DFT results

| compound | space group | system | functional | remark | result |
|---|---|---|---|---|---|
| Al1 Ni1 | #221 | W-for-Al substitution (W_Al) | r2SCAN | not checked against measurements | solution energy of W relative to bulk W and bulk Al 2.48 eV |
| hydrogenated amorphous silicon carbide (SiC:H) with 42% H (modelled as Si40C44H60) | - | one HF molecule, at one cell's lowest site, centred 2.5 Å from the nearest atom of the undisturbed glass, closest contact H to C 1.87 Å | r2SCAN+rVV10 | not checked against measurements; the glass is a bond-switching model | incorporation energy relative to the isolated gas species (negative if bound) -0.46 eV; zero-point energy correction to the solution energy 0.06 eV |
| extra potassium atom in organosilicate glass (SiCOH) with one methyl group per three Si | - | charge +1, Fermi level at mid-gap, mean over cells' lowest sites | HSE06 on r2SCAN geometries | not checked against measurements; the glass is a bond-switching model | solution energy relative to an isolated K atom -2.84 eV |
| Si32C16O48H32 model of organosilicate glass (SiCOH) in which one bridge in four is CH2 | - | one CH4 molecule, at one cell's lowest site, centred 2.81 Å from the nearest atom of the undisturbed glass, closest contact H to H 2.49 Å | PBE0-D3(BJ) on r2SCAN+rVV10 geometries | not checked against measurements; the glass is a bond-switching model | incorporation energy relative to the isolated gas species (negative if bound) -0.33 eV |
| one excess Cd atom in hydrogenated a-SiCN at 39 at.% H | - | charge 0, mean over cells' lowest sites | r2SCAN+rVV10 on r2SCAN geometries | not checked against measurements; the glass is a bond-switching model | solution energy referenced to bulk Cd 0.88 eV; solution energy relative to an isolated Cd atom -0.46 eV |
| vitreous SiO2 | - | one NO molecule, at one cell's lowest site, centred 3.14 Å from the nearest atom of the undisturbed glass, closest contact N to O 2.99 Å | r2SCAN+rVV10 | not checked against measurements; a learned potential made the glass; the search can miss sites where the gas takes an electron or reacts | incorporation energy relative to the isolated gas species (negative if bound) -0.37 eV; zero-point energy correction to the solution energy 0.02 eV |
| Ta2AlC | P63/mmc | Co on Ta's site | RPBE on r2SCAN geometries | not checked against measurements | solution energy of Co relative to bulk Co and bulk Ta 2.05 eV |
| one Rb interstitial in FSG (SiOF) with 7% F | - | charge +1, Fermi level at mid-gap, mean over cells' lowest sites | PBEsol on r2SCAN geometries | not checked against measurements; the glass is a bond-switching model | solution energy referenced to bulk Rb -2.39 eV; solution energy relative to an isolated Rb atom -3.22 eV |
| Al2 Cu1 | #140 | Na-for-Cu substitution (Na_Cu), rich limits set by the pure elements or spontaneous vacancies, ignoring other compounds | RPBE on r2SCAN geometries | not checked against measurements | Na impurity formation energy in the Cu-rich limit, referenced to bulk Na 2.87 eV; Na impurity formation energy in the Al-rich limit, referenced to bulk Na 2.42 eV |
| one Ir interstitial in FSG (SiOF) with 7% F | - | charge 0, mean over cells' lowest sites | r2SCAN | not checked against measurements; the glass is a bond-switching model | solution energy referenced to bulk Ir 5.04 eV; solution energy relative to an isolated Ir atom -2.06 eV |
| Rh | #225 | interstitial O atom (O_i), most stable site, O next to 4 Rh, O taken from O2 gas | r2SCAN | this method missed its lab check on heats of solution | solution energy E_sol excluding zero-point energy 1.04 eV; ZPE-corrected solution energy 1.10 eV |
| Al1 Rh1 | #221 | interstitial C atom (C_i), most stable site, C next to 2 Al and 4 Rh, C taken from diamond | r2SCAN | not checked against measurements | solution energy E_sol excluding zero-point energy 4.49 eV |
| CoSi2 | Fm-3m | interstitial Mn | PBEsol on r2SCAN geometries | not checked against measurements | solution energy of Mn relative to bulk Mn -0.75 eV |
| B2 Ti1 | #191 | Si-for-Ti substitution (Si_Ti), rich limits set by the pure elements or spontaneous vacancies, ignoring other compounds | r2SCAN | not checked against measurements; may not be converged with the cell's size | Si impurity formation energy in the Ti-rich limit, referenced to bulk Si 6.37 eV; Si impurity formation energy in the B-rich limit, referenced to bulk Si 3.00 eV |
| Si36O75H6 model of amorphous SiO2 with a 1:6 OH-to-Si ratio | - | one N2 molecule, at one cell's lowest site, centred 3.21 Å from the nearest atom of the undisturbed glass, closest contact N to O 3.01 Å | PBE0-D3(BJ) on r2SCAN+rVV10 geometries | not checked against measurements; the glass is a bond-switching model | incorporation energy relative to the isolated gas species (negative if bound) -0.29 eV |
| hydrogenated amorphous silicon carbonitride (SiCN:H) with 39% H (modelled as Si36N22C28H54) | - | one Xe atom, at one cell's lowest site, centred 2.06 Å from the nearest atom of the undisturbed glass, closest contact Xe to H 2.90 Å | r2SCAN on r2SCAN+rVV10 geometries | not checked against measurements; the glass is a bond-switching model | incorporation energy relative to the isolated gas species (negative if bound) 0.28 eV |
| amorphous SiOCN containing 11 atomic percent hydrogen (modeled as Si40O40N18C10H14) | - | one HCl molecule, at one cell's lowest site, centred 3.17 Å from the nearest atom of the undisturbed glass, closest contact H to N 1.87 Å | PBE0-D3(BJ) on r2SCAN+rVV10 geometries | not checked against measurements; the glass is a bond-switching model; for the intact gas, which may also react with the glass | incorporation energy relative to the isolated gas species (negative if bound) -0.59 eV |
| Al3 Sc1 | #221 | Ti-for-Sc substitution (Ti_Sc) | RPBE on r2SCAN geometries | not checked against measurements | solution energy of Ti relative to bulk Ti and bulk Sc 0.33 eV |
| TiC | Fm-3m | Mn on C's site | PBEsol on r2SCAN geometries | not checked against measurements | Mn impurity formation energy, referenced to bulk Mn and diamond 5.15 eV |
| Mo1 N1 | #62 | Ru-for-Mo substitution (Ru_Mo) | r2SCAN | not checked against measurements; the perfect host can distort, which makes this less sure | solution energy of Ru relative to bulk Ru and bulk Mo 1.82 eV |
| Ag_i in a-Si:H ([H] = 10 at.%) | - | charge -1, Fermi level at mid-gap, mean over cells' lowest sites | HSE06 on r2SCAN geometries | not checked against measurements; a learned potential made the glass | solution energy relative to an isolated Ag atom -1.97 eV |
| an extra Mn atom in amorphous SiO2 | - | charge +2, Fermi level at mid-gap, mean over cells' lowest sites | HSE06 on r2SCAN geometries | not checked against measurements; a learned potential made the glass | solution energy relative to an isolated Mn atom -1.32 eV |
| amorphous Si30B8O72 (borosilicate glass, 4 B : 15 Si) | - | one H2 molecule, at one cell's lowest site, centred 3.18 Å from the nearest atom of the undisturbed glass, closest contact H to O 2.86 Å | PBE0-D3(BJ) on r2SCAN+rVV10 geometries | not checked against measurements; the glass is a bond-switching model | incorporation energy relative to the isolated gas species (negative if bound) -0.16 eV |
| amorphous organosilicate dielectric (SiCOH) averaging 0.33 methyl groups per silicon atom (simulated as Si30C10O55H30) | - | one Cl2 molecule, at one cell's lowest site, centred 2.61 Å from the nearest atom of the undisturbed glass, closest contact Cl to H 2.73 Å | rev-vdW-DF2 on r2SCAN+rVV10 geometries | not checked against measurements; the glass is a bond-switching model | incorporation energy relative to the isolated gas species (negative if bound) -0.47 eV |
| Cu atom dissolved interstitially in amorphous MgSiO3 | - | charge -1, Fermi level at mid-gap, mean over cells' lowest sites | PBEsol on r2SCAN geometries | not checked against measurements; a learned potential made the glass | solution energy referenced to bulk Cu 3.21 eV; solution energy relative to an isolated Cu atom -0.87 eV |
| Ni atom dissolved interstitially in amorphous Si3N4 | - | charge +2, Fermi level at mid-gap, mean over cells' lowest sites | PBEsol on r2SCAN geometries | not checked against measurements; a learned potential made the glass; the guest binds to a flaw of the glass in some cells | solution energy referenced to bulk Ni 2.84 eV; solution energy relative to an isolated Ni atom -2.62 eV |
| interstitial Ca atom in hydrogenated amorphous carbon (a-C:H) containing 36 at.% H | - | charge +2, Fermi level at mid-gap, mean over cells' lowest sites | r2SCAN | not checked against measurements; the glass is a bond-switching model; the glass settled further in some cells | solution energy referenced to bulk Ca 1.53 eV; solution energy relative to an isolated Ca atom -0.58 eV |
| Co | #194 | interstitial O atom (O_i), ferromagnetic, most stable site, O next to 6 Co, O taken from O2 gas | PBEsol on rescaled RPBE geometries | the same calculation in RPBE missed its lab check on heats of solution | solution energy E_sol excluding zero-point energy -0.12 eV; dissolution energy with RPBE zero-point correction -0.09 eV |
| Al1 Ti1 | #123 | hydrogen trapped by the titanium vacancy, H next to 3 Ti and 2 Al, including the vacancy's formation, H taken from H2 gas, removed Ti referred to the pure element | RPBE on rescaled r2SCAN geometries | not checked against measurements; run without spin, though r2SCAN would give the crystal moments | solution energy E_sol excluding zero-point energy 1.68 eV; energy of dissolution (r2SCAN ZPVE included) 1.71 eV |
| an extra Mg atom in amorphous SiO2 | - | charge +2, Fermi level at mid-gap, mean over cells' lowest sites | r2SCAN | not checked against measurements; a learned potential made the glass | solution energy referenced to bulk Mg -0.04 eV; solution energy relative to an isolated Mg atom -1.75 eV |
| N1 Ti1 | #225 | Cu-for-N substitution (Cu_N), rich limits set by the pure elements or spontaneous vacancies, ignoring other compounds | RPBE on r2SCAN geometries | not checked against measurements | Cu impurity formation energy in the Ti-rich limit, referenced to bulk Cu 3.45 eV; Cu impurity formation energy in the N-rich limit, referenced to bulk Cu 5.21 eV |
| N2 Ta1 Ti1 | #141 | interstitial W atom (W_i), an ordered alloy | PBEsol on r2SCAN geometries | not checked against measurements | solution energy of W relative to bulk W 9.85 eV |